DFT results

With r2SCAN+D3(BJ), we obtain for SbSeBr (P6₃mc, no. 186) a volume of 30 Å³/atom. With revTPSS, we obtain for Ga₂HfO₅ (Cmcm, no. 63) (remark: doubtful) a hole mass (harmonic mean over directions) of 1.352 m_e. Calculations on Fe₃Co₄Ga (P4/mmm, no. 123) with MACE-MPA-0 (machine-learned potential) (remark: without LO-TO splitting) yield a highest zone-center phonon of 275 cm-1. Calculations on ZrTe₅ (Cmcm, no. 63) with r2SCAN+D3(BJ) yield a volume of 34 Å³/atom. With GGA-PBEsol, we obtain for MgNa₂SnS₄ (I4̄, no. 82) (at the lattice parameters of MgNa₂SnSe₄) a hole mass (harmonic mean over directions) of 0.798 m_e, a shear modulus (Hill average) of 9.86 GPa, a Young's modulus (Hill average) of 24.15 GPa, an elastic constant C11 of 38.64 GPa and an elastic constant C12 of 2.86 GPa. With HSE, we obtain for CuAgAl₂Te₄ (P1, no. 1) ((001)-plane biaxial strain: +2%) a volume of 30 Å³/atom. With PET-MAD-S 1.6 (machine-learned potential), we obtain for Cd₆ZnS₃Te₄ (R3m, no. 160) a shear modulus (Hill average) of 14.54 GPa, a Young's modulus (Hill average) of 39.46 GPa, an elastic constant C11 of 70.47 GPa, an elastic constant C12 of 33.92 GPa, an elastic constant C13 of 31.66 GPa and an elastic constant C33 of 78.73 GPa. Calculations on ScB₃N₄ (P4̄3m, no. 215) with r²SCAN yield a shear modulus (Hill average) of 74.50 GPa, a Young's modulus (Hill average) of 204.8 GPa, an elastic constant C11 of 410.1 GPa, an elastic constant C12 of 203.1 GPa and an elastic constant C44 of 59.63 GPa.